First-principles data

According to r2SCAN, Sr<sub>3</sub>YZn<sub>4</sub> [P4/mmm] has a bare Drude plasma energy of 3.81 eV, a smallest eigenvalue of the unscreened plasma frequency tensor of 1.89 eV, a lowest bulk plasmon energy of 11.29 eV, a localized surface plasmon resonance quality factor −ε<sub>1</sub>/ε<sub>2</sub> at 633 nm of 0.47, a total solar absorptance of an opaque surface of 36 % and a visible light transmittance of a 10 nm film of 36 %.
According to r2SCAN, Y3Rh7As4 [C2/m] has a bare Drude plasma energy of 2.62 eV, a smallest eigenvalue of the unscreened plasma frequency tensor of 2.18 eV, a lowest bulk plasmon energy of 17.02 eV, a total solar absorptance of an opaque surface of 46 %, a visible light transmittance of a 10 nm film of 24 % and a width of the hyperbolic frequency range of 0.00 eV.
At the r²SCAN+rVV10 level, In<sub>3</sub>Se [Imma] shows a bare Drude plasma energy of 4.82 eV, a smallest eigenvalue of the unscreened plasma frequency tensor of 4.56 eV, a lowest bulk plasmon energy of 12.59 eV, a localized surface plasmon resonance quality factor −ε<sub>1</sub>/ε<sub>2</sub> at 633 nm of 0.15, a total solar absorptance of an opaque surface of 37 % and a visible light transmittance of a 10 nm film of 21 %.
According to r2SCAN, Mg<sub>8</sub>Mn [I4/mmm] has a bare Drude plasma energy of 6.38 eV, a smallest eigenvalue of the unscreened plasma frequency tensor of 6.11 eV, a lowest bulk plasmon energy of 11.14 eV, a localized surface plasmon resonance quality factor −ε<sub>1</sub>/ε<sub>2</sub> at 633 nm of 1.9, a total solar absorptance of an opaque surface of 15 % and a visible light transmittance of a 10 nm film of 22 %.
At the r2SCAN level, CsCl-type PdZr shows a bare Drude plasma energy of 6.64 eV, a lowest bulk plasmon energy of 2.56 eV, an extent of the optically clear region above the plasmon energy of 0.00 eV, a localized surface plasmon resonance quality factor −ε<sub>1</sub>/ε<sub>2</sub> at 633 nm of 1.5, a total solar absorptance of an opaque surface of 34 % and a visible light transmittance of a 10 nm film of 56 %.
According to r2SCAN, NiPt2Sn4 [R-3m] has a bare Drude plasma energy of 6.10 eV, a smallest eigenvalue of the unscreened plasma frequency tensor of 4.48 eV, a lowest bulk plasmon energy of 14.98 eV, a localized surface plasmon resonance quality factor −ε<sub>1</sub>/ε<sub>2</sub> at 633 nm of 0.12, a total solar absorptance of an opaque surface of 36 % and a visible light transmittance of a 10 nm film of 21 %.
According to r2SCAN, NbPdPt<sub>2</sub> [Pmmn] has a bare Drude plasma energy of 4.13 eV, a smallest eigenvalue of the unscreened plasma frequency tensor of 3.00 eV, a total solar absorptance of an opaque surface of 42 %, a visible light transmittance of a 10 nm film of 13 %, a width of the hyperbolic frequency range of 0.00 eV and an average interband contribution to Im(ε) in the 800–2500 nm range of 30.
According to r2SCAN, Ga<sub>2</sub>PtY<sub>2</sub> [C2/m] has a bare Drude plasma energy of 3.07 eV, a smallest eigenvalue of the unscreened plasma frequency tensor of 1.92 eV, a lowest bulk plasmon energy of 13.56 eV, a localized surface plasmon resonance quality factor −ε<sub>1</sub>/ε<sub>2</sub> at 633 nm of 0.28, a total solar absorptance of an opaque surface of 45 % and a visible light transmittance of a 10 nm film of 36 %.
At the r2SCAN level, N<sub>2</sub>ScZr [P4/mmm] shows a bare Drude plasma energy of 6.65 eV, a smallest eigenvalue of the unscreened plasma frequency tensor of 6.52 eV, a lowest bulk plasmon energy of 2.40 eV, an extent of the optically clear region above the plasmon energy of 0.38 eV, a localized surface plasmon resonance quality factor −ε<sub>1</sub>/ε<sub>2</sub> at 633 nm of 5.2 and a total solar absorptance of an opaque surface of 28 %.
At the r2SCAN level, CuLa<sub>2</sub>Rh [Amm2] shows a bare Drude plasma energy of 4.19 eV, a smallest eigenvalue of the unscreened plasma frequency tensor of 3.64 eV, a lowest bulk plasmon energy of 10.40 eV, a localized surface plasmon resonance quality factor −ε<sub>1</sub>/ε<sub>2</sub> at 633 nm of 0.16, a total solar absorptance of an opaque surface of 42 % and a visible light transmittance of a 10 nm film of 26 %.
At the r²SCAN+rVV10 level, S<sub>6</sub>SbTi<sub>2</sub> [C2/m] shows a bare Drude plasma energy of 2.00 eV, a smallest eigenvalue of the unscreened plasma frequency tensor of 0.44 eV, a lowest bulk plasmon energy of 8.21 eV, an onset of interband transitions of 0.33 eV, a total solar absorptance of an opaque surface of 67 % and a visible light transmittance of a 10 nm film of 54 %.
According to r2SCAN, La<sub>2</sub>Si<sub>3</sub>Zn [Fmmm] has a bare Drude plasma energy of 2.67 eV, a smallest eigenvalue of the unscreened plasma frequency tensor of 2.14 eV, a lowest bulk plasmon energy of 13.82 eV, a total solar absorptance of an opaque surface of 46 %, a visible light transmittance of a 10 nm film of 31 % and a width of the hyperbolic frequency range of 0.00 eV.